DFT results

formula	system	method	remark	result
O-vacancy defect near the interface of an amorphous HfO2 film on amorphous InGa3Zn2O8	interface 2, depth 2.0 Å into a-HfO2, 3 hafnium neighbors	HSE06	one site in one model	spin-only total magnetic moment of the supercell, charge state +1 1 Bohr magnetons; d(Hf–Hf), shortest across the vacancy in the +1 charge state 3.37 angstrom; largest local magnetic moment by Hirshfeld analysis, on Hf, charge state +1 0.36 Bohr magnetons
O vacancy with 2 added H atoms near the amorphous HfO2/amorphous InGaZn4O7 interface	depth in a-InGaZn4O7 = 1.8 Å, relative to interface 1	HSE06	one site in one model; its depth differs with its charge	spin-only total magnetic moment of the supercell, charge state +2 0.00 Bohr magnetons
O-vacancy defect near the interface of an amorphous Al2O3 film on amorphous InGaZnO4	interface 2, depth 3.1 Å into a-Al2O3, 3 aluminum neighbors	HSE06	one site in one model	spin-only total magnetic moment of the supercell, charge state +2 0.00 Bohr magnetons; d(Al–Al), shortest across the vacancy in the +2 charge state 3.11 angstrom
Si dangling bond with three Si back-bonds in the near-interface region of Si(001) covered by Si2N2O	1.0 Å from interface 2 on the Si side	HSE06	one site in one model	spin-only total magnetic moment of the supercell, charge state -1 0.00 Bohr magnetons; nearest-neighbour distance of the Si atom (Si–Si), q = -1 2.386 angstrom; IAO partial charge on Si (charge state -1) -0.30 e
missing O atom with S added, near the boundary of amorphous SiO2 on amorphous InGaZnO4	depth in a-InGaZnO4 = 0.8 Å, relative to interface 1	HSE06	one site in one model	spin-only total magnetic moment of the supercell, charge state +1 1 Bohr magnetons; nearest-neighbour distance of the S atom (S–Si), q = +1 2.178 angstrom; IAO partial charge on S (charge state +1) -0.11 e; largest local magnetic moment by Hirshfeld analysis, on S, charge state +1 0.63 Bohr magnetons
H interstitial near the amorphous HfO2/amorphous SiO2 interface	depth of 0.8 Å in amorphous SiO2 from interface 1, 1 O neighbor(s) in charge state +1, 1 Hf neighbor(s) in charge state -1	HSE06	one site in one model; the H stays a proton, with its electrons on the stack's own atoms	spin-only total magnetic moment of the supercell, charge state 0 1 Bohr magnetons; nearest-neighbour distance of the H atom (H–O), q = 0 0.975 angstrom; IAO partial charge on H (charge state 0) 0.40 e; largest local magnetic moment by Hirshfeld analysis, on Hf, charge state 0 0.38 Bohr magnetons
an O vacancy with added 2 H near the interface of amorphous Al2O3 on amorphous SiO2	2.1 Å into the amorphous Al2O3 from interface 1	HSE06	one site in one model	spin-only total magnetic moment of the supercell, charge state +2 0.00 Bohr magnetons
an As vacancy near the interface of Al2O3 on cation-terminated In0.5Ga0.5As(001)	7.9 Å into the In0.5Ga0.5As from interface 2, the lower cation-terminated (001) face of In0.5Ga0.5As against Al2O3, at a site bonded to 2 Ga + 2 In	HSE06	one site in one model	spin-only total magnetic moment of the supercell, charge state +1 0.00 Bohr magnetons; d(In–In), shortest across the vacancy in the +1 charge state 3.07 angstrom
Ti atom at an interstitial site inside a suspended 2H-MoS2 monolayer	-	HSE06	the same atoms are lower as another defect; such sites, shapes and spins missed their lab check	total spin moment, charge state +1 3 Bohr magnetons; nearest-neighbor distance of the Ti atom (to S) in the +1 charge state 2.25 angstrom; q_Bader(Ti), charge state +1 1.56 e; total spin moment, charge state 0 2 Bohr magnetons; nearest-neighbor distance of the Ti atom (to S) in the 0 charge state 2.25 angstrom; q_Bader(Ti), charge state 0 1.56 e
a vacancy of Ge in free-standing monolayer GeS (puckered)	-	HSE06	such sites, shapes and spins missed their lab check	total spin moment, charge state +2 0.0 Bohr magnetons; total spin moment, charge state +1 1 Bohr magnetons; total spin moment, charge state 0 0.0 Bohr magnetons; total spin moment, charge state -1 1 Bohr magnetons; total spin moment, charge state -2 0.0 Bohr magnetons
a regular Si-Si bond with added H near the interface of Si4O5N2 on Si(001)	1.0 Å into the Si from interface 1	HSE06	one site in one model; the passivant doesn't stay bonded at the defect	spin-only total magnetic moment of the supercell, charge state +1 0.00 Bohr magnetons; nearest-neighbour distance of the H atom (H–N), q = +1 1.034 angstrom; IAO partial charge on H (charge state +1) 0.33 e
Si vacancy near the interface of SiO2 on Si(001) under 1.5% biaxial tension	7.6 Å into the Si from interface 1, at a site bonded to 4 Si	HSE06	one site in one model	spin-only total magnetic moment of the supercell, charge state -1 1 Bohr magnetons; d(Si–Si), shortest across the vacancy in the -1 charge state 2.74 angstrom; largest local magnetic moment by Hirshfeld analysis, on Si, charge state -1 0.47 Bohr magnetons
C dangling bond (backed by three C, a C on a Si site of the top layer) with added H near the interface of SiO2 on the polar faces of 4H-SiC (model 4)	1.1 Å from the SiO2/4H-SiC(0001) Si-face interface (interface 1), on the 4H-SiC side	HSE06	one site in one model	spin-only total magnetic moment of the supercell, charge state 0 0.00 Bohr magnetons
isolated O adatom on an unsupported WSi2N4 monolayer	-	HSE06	such sites, shapes and spins missed their lab check	total spin moment, charge state +1 1 Bohr magnetons; nearest-neighbor distance of the O atom (to Si) in the +1 charge state 1.64 angstrom; perpendicular height of the O atom above the sheet's outermost atomic plane for q = +1 2.16 angstrom; q_Bader(O), charge state +1 -0.89 e; total spin moment, charge state 0 0.0 Bohr magnetons; nearest-neighbor distance of the O atom (to Si) in the 0 charge state 1.52 angstrom
Sn on B's site beside Cl on N's site in free-standing monolayer h-BN	-	HSE06	such sites, shapes and spins missed their lab check	total spin moment, charge state +1 0.0 Bohr magnetons; nearest-neighbor distance of the Sn atom (to N) in the +1 charge state 2.05 angstrom; q_Bader(Sn), charge state +1 1.25 e; nearest-neighbor distance of the Cl atom (to B) in the +1 charge state 1.90 angstrom; q_Bader(Cl), charge state +1 -0.70 e; total spin moment, charge state 0 1 Bohr magnetons
O vacancy in the interfacial region of orthorhombic Hf0.5Zr0.5O2(100) on amorphous Al2O3	site with 2 Al, 1 Hf and 1 Zr neighbors in amorphous Al2O3, 0.0 Å away from interface 1	HSE06	one site in one model	spin-only total magnetic moment of the supercell, charge state -1 1 Bohr magnetons; d(Al–Al), shortest across the vacancy in the -1 charge state 2.87 angstrom; largest local magnetic moment by Hirshfeld analysis, on Zr, charge state -1 0.54 Bohr magnetons
an adatom of Ti on free-standing monolayer SnO	-	HSE06	the same atoms are lower as another defect; such sites, shapes and spins missed their lab check	total spin moment, charge state +2 2 Bohr magnetons; nearest-neighbor distance of the Ti atom (to O) in the +2 charge state 1.80 angstrom; perpendicular height of the Ti atom above the sheet's outermost atomic plane for q = +2 0.25 angstrom; q_Bader(Ti), charge state +2 1.74 e; total spin moment, charge state +1 1 Bohr magnetons; nearest-neighbor distance of the Ti atom (to O) in the +1 charge state 1.82 angstrom
an O vacancy with 2 Al in place of 2 Hf beside it near the interface of amorphous HfO2 on amorphous In3GaZn2O8	0.1 Å into the amorphous HfO2 from interface 1	HSE06	one site in one model	spin-only total magnetic moment of the supercell, charge state +2 0.00 Bohr magnetons
a Si dangling bond (backed by two Si and one Ge) with added H near the interface of HfO2/SiO2 on Si0.5Ge0.5(001) strained to Si	0.6 Å into the Si0.5Ge0.5 from interface 4, the lower (001) face of Si0.5Ge0.5 against SiO2	HSE06	one site in one model	spin-only total magnetic moment of the supercell, charge state 0 0.00 Bohr magnetons
O vacancy with added 2 H near the interface of amorphous Al2O3 on β-Ga2O3(-201)	depth in a-Al2O3 = 1.1 Å, relative to interface 1	HSE06	one site in one model	spin-only total magnetic moment of the supercell, charge state +2 0.00 Bohr magnetons
Si dangling bond (backed by two Si and one O) with P in place of the Si near the interface of Al2O3 on Si(001)	interface 2 (lower Si(001) face in contact with Al2O3), 0.6 Å into the Si	HSE06	one site in one model	spin-only total magnetic moment of the supercell, charge state 0 0.00 Bohr magnetons; nearest-neighbour distance of the P atom (P–O), q = 0 1.656 angstrom; IAO partial charge on P (charge state 0) 0.34 e
O-vacancy defect with NH added, near the a-HfO2/a-In2O3 heterointerface	depth in a-In2O3 = 2.4 Å, relative to interface 1	HSE06	one site in one model; the passivant doesn't stay bonded at the defect; its depth differs with its charge	spin-only total magnetic moment of the supercell, charge state +3 1 Bohr magnetons; largest local magnetic moment by Hirshfeld analysis, on N, charge state +3 0.58 Bohr magnetons
a Ge dangling bond (backed by three Si) near the interface of SiO2 on relaxed Si0.75Ge0.25(001)	0.6 Å into the Si0.75Ge0.25 from interface 2	HSE06	one site in one model	spin-only total magnetic moment of the supercell, charge state 0 1 Bohr magnetons; nearest-neighbour distance of the Ge atom (Ge–Si), q = 0 2.344 angstrom; IAO partial charge on Ge (charge state 0) -0.09 e; largest local magnetic moment by Hirshfeld analysis, on Ge, charge state 0 0.59 Bohr magnetons
dangling bond on a Ge atom back-bonded to three O atoms near the interface between nitrided GeO2 and Ge(001)	depth in a-GeO2 = 5.1 Å, relative to interface 1	HSE06	one site in one model	spin-only total magnetic moment of the supercell, charge state 0 1 Bohr magnetons; nearest-neighbour distance of the Ge atom (Ge–O), q = 0 1.752 angstrom; IAO partial charge on Ge (charge state 0) 1.24 e; largest local magnetic moment by Hirshfeld analysis, on Ge, charge state 0 0.58 Bohr magnetons
one Ne atom on free-standing monolayer 1H-MoS2 with one S vacancy in the upper face	at the transition state for passing through	HSE06-D3(BJ) on r2SCAN+rVV10 geometries	-	total magnetic moment μ_tot (spin contribution) 2 Bohr magnetons; size of the largest atomic moment that opposes the main one (in its PAW sphere) 0.45 μB; size of the largest atomic moment (in its PAW sphere) 1.02 μB; calculated HOMO–LUMO gap at the Γ point in a periodic sheet of 80 atoms 1.21 eV
interstitial Si atom in the vicinity of the SiO2/Si3N4 interface	6.6 Å into the amorphous Si3N4 from interface 2, bonded to 4 N at charge +4, bonded to 1 H + 2 N + 1 Si at charge -2	HSE06	one site in one model; the defect moves or rebonds away from this site	spin-only total magnetic moment of the supercell, charge state -2 0.00 Bohr magnetons; nearest-neighbour distance of the Si atom (Si–H), q = -2 1.447 angstrom; IAO partial charge on Si (charge state -2) 0.87 e
one Mo atom on free-standing monolayer 1H-MoS2 with Re in place of one Mo	in its most strongly bound position	r2SCAN+rVV10	a lower state that displaces an atom of the sheet isn't counted	net spin magnetization 1 Bohr magnetons
interstitial H near the interface of HfO2/SiO2 on Si(110)	2.7 Å into the amorphous SiO2 from interface 3, the second interface of SiO2 with HfO2, bonded to 1 O at charge +1, bonded to 1 Hf at charge -1	HSE06	one site in one model; its depth differs with its charge	spin-only total magnetic moment of the supercell, charge state +1 0.00 Bohr magnetons; nearest-neighbour distance of the H atom (H–O), q = +1 0.968 angstrom; IAO partial charge on H (charge state +1) 0.41 e
H interstitial near the amorphous HfO2/amorphous InGaZnO4 interface	depth of 5.2 Å in amorphous HfO2 from interface 1, 1 O neighbor(s) in charge state +1, 2 Hf neighbor(s) in charge state -1	HSE06	one site in one model	spin-only total magnetic moment of the supercell, charge state -1 0.00 Bohr magnetons; nearest-neighbour distance of the H atom (H–Hf), q = -1 1.951 angstrom; IAO partial charge on H (charge state -1) -0.28 e
free-standing 2H-MoSe2 monolayer with Al at the Mo site	-	HSE06	such sites, shapes and spins missed their lab check	total spin moment, charge state -2 1 Bohr magnetons; nearest-neighbor distance of the Al atom (to Se) in the -2 charge state 2.48 angstrom; q_Bader(Al), charge state -2 2.26 e
H interstitial near the amorphous Hf0.5Zr0.5O2/amorphous SiO2 interface	depth of 4.5 Å in amorphous Hf0.5Zr0.5O2 from interface 1, 1 O neighbor(s) in charge state +2, 1 Hf and 1 Zr neighbor(s) in charge state -2	HSE06	one site in one model	spin-only total magnetic moment of the supercell, charge state +2 1 Bohr magnetons; nearest-neighbour distance of the H atom (H–O), q = +2 0.974 angstrom; IAO partial charge on H (charge state +2) 0.40 e; largest local magnetic moment by Hirshfeld analysis, on O, charge state +2 0.68 Bohr magnetons
Si dangling bond with two Ge back bonds and one Si back bond near the interface between a HfO2/SiO2 stack and Si0.75Ge0.25(001) strained to the Si lattice constant	d = 0.6 Å from interface 4 into Si0.75Ge0.25, lower Si0.75Ge0.25(001)/SiO2 interface	HSE06	one site in one model	spin-only total magnetic moment of the supercell, charge state -1 0.00 Bohr magnetons; nearest-neighbour distance of the Si atom (Si–Ge), q = -1 2.401 angstrom; IAO partial charge on Si (charge state -1) -0.28 e